Simulation summary

When intermetallic CaSc5 in #8 is calculated with r2SCAN meta-GGA, the Ca-site Vzz is 1.83 ×10²¹ V/m², the asymmetry parameter of the electric field gradient at Ca is 0.45, the Ca NQCC (absolute value) is 1.80 MHz and the highest Ca NQR frequency is 0.378 MHz. When Rb2Li14Hf3O14 (rubidium lithium hafnium oxide) in #71 is calculated with r2SCAN meta-GGA, the Rb-site Vzz is -5.54 ×10²¹ V/m², the asymmetry parameter of the electric field gradient at Rb is 0.03, the Rb NQCC (absolute value) is 17.9 MHz and the highest Rb NQR frequency is 8.94 MHz. When CoFeSe4 (cobalt iron selenide) in #14 is calculated with r2SCAN meta-GGA, the Co-site Vzz is -2.74 ×10²¹ V/m², the asymmetry parameter of the electric field gradient at Co is 0.29, the Co NQCC (absolute value) is 27.9 MHz, the highest Co NQR frequency is 5.92 MHz, the Fe-site Vzz is -3.03 ×10²¹ V/m² and the asymmetry parameter of the electric field gradient at Fe is 0.46. We ran r2SCAN+U on Sc6NpO12 (scandium neptunium oxide) in #148 and found that its Sc-site Vzz is -4.04 ×10²¹ V/m², its asymmetry parameter of the electric field gradient at Sc is 0.66, its Sc NQCC (absolute value) is 21.5 MHz and its highest Sc NQR frequency is 4.39 MHz. When intermetallic Hf3Rh2Al3 in #189 is calculated with r2SCAN meta-GGA, the Hf-site Vzz is 20.7 ×10²¹ V/m², the asymmetry parameter of the electric field gradient at Hf is 0.18, the Hf NQCC (absolute value) is 1690 MHz, the highest Hf NQR frequency is 361 MHz, the Rh-site Vzz is 13.0 ×10²¹ V/m² and the asymmetry parameter of the electric field gradient at Rh is 0.00. When intermetallic SrCu2Au4 in #139 is calculated with r2SCAN meta-GGA, the Sr-site Vzz is 0.90 ×10²¹ V/m², the asymmetry parameter of the electric field gradient at Sr is 0.00, the Sr NQCC (absolute value) is 6.61 MHz, the highest Sr NQR frequency is 1.10 MHz, the Cu-site Vzz is -0.17 ×10²¹ V/m² and the asymmetry parameter of the electric field gradient at Cu is 0.00. When KNaZrSe3 (potassium sodium zirconium selenide) in #15 is calculated with r2SCAN+rVV10, the K-site Vzz is -0.80 ×10²¹ V/m², the asymmetry parameter of the electric field gradient at K is 0.90, the K NQCC (absolute value) is 1.16 MHz, the highest K NQR frequency is 0.657 MHz, the Na-site Vzz is -0.45 ×10²¹ V/m² and the asymmetry parameter of the electric field gradient at Na is 0.39. We ran r2SCAN meta-GGA on AsO6Pt2 in #136 and found that its As-site Vzz is -1.95 ×10²¹ V/m², its asymmetry parameter of the electric field gradient at As is 0.02, its As NQCC (absolute value) is 14.7 MHz and its highest As NQR frequency is 7.35 MHz. We ran r2SCAN+rVV10 on ZnC2H6 in #14 and found that its Zn-site Vzz is -30.9 ×10²¹ V/m², its asymmetry parameter of the electric field gradient at Zn is 0.05, its Zn NQCC (absolute value) is 91.0 MHz, its highest Zn NQR frequency is 27.3 MHz, its C-site Vzz is -1.05 ×10²¹ V/m² and its asymmetry parameter of the electric field gradient at C is 0.12. When intermetallic Sc2Pd5In in #55 is calculated with r2SCAN meta-GGA, the Sc-site Vzz is -0.41 ×10²¹ V/m², the asymmetry parameter of the electric field gradient at Sc is 0.89, the Sc NQCC (absolute value) is 2.16 MHz, the highest Sc NQR frequency is 0.424 MHz, the In-site Vzz is 3.35 ×10²¹ V/m² and the asymmetry parameter of the electric field gradient at In is 0.77. When At3Sr in #11 is calculated with r2SCAN+rVV10, the Sr-site Vzz is 1.12 ×10²¹ V/m², the asymmetry parameter of the electric field gradient at Sr is 0.94, the Sr NQCC (absolute value) is 8.27 MHz and the highest Sr NQR frequency is 1.27 MHz. We ran r2SCAN meta-GGA on YCo2NiB in P4/mmm and found that its Ni-site Vzz is -1.94 ×10²¹ V/m², its asymmetry parameter of the electric field gradient at Ni is 0.20, its Ni NQCC (absolute value) is 7.61 MHz, its highest Ni NQR frequency is 3.83 MHz, its B-site Vzz is -0.12 ×10²¹ V/m² and its asymmetry parameter of the electric field gradient at B is 0.95.